Ti5WIn2 (space group I4/mmm) by DFT (r2SCAN) → e-ph resistivity at 300 K (I ∥ ab) 75.86 uOhm cm, 300 K lattice-scattering resistivity along c 153.4 uOhm cm, electron-phonon coupling constant λ 0.908, electronic mean free path at T = 300 K 1.571 nm
CuCdAs (space group P63mc), keeping the CuZnAs lattice by hybrid DFT (HSE06) → lowest zone-centre optic mode frequency (negative when imaginary) -30.07 1/cm
Rb2MgCdF6 (space group Fm-3m), +0.75% (001) biaxial strain by DFT (r2SCAN) → volume 15.2 Å3/atom
Mg6HfO8 (space group Fm-3m) by DFT (r2SCAN) → density ρ 4.785 g cm⁻³, ⟨d_NN⟩ 2.098 Å, lattice parameter a 8.563 Å, average distance from the Hf site to its 6 nearest neighbors 2.050 Å
BaB2HfO6 (space group R-3), +1% uniaxial strain along [11-20] by MACE-MPA-0+D3(BJ) (machine-learned potential) (remark: without LO-TO splitting) → top zone-centre optical mode 1201 1/cm
rhombohedral perovskite LaGaO3, -3% [0001] uniaxial strain by HSE06+BSE → 589 nm refractive index with excitonic contributions included 2.180
double perovskite Cs2AgSbBr6 (space group Fm-3m) by HSEsol → calculated minimum vertical band gap 2.639 eV
InSbO3 (space group R3m) by MACE-MPA-0 (machine-learned potential) → incompressibility 64 GPa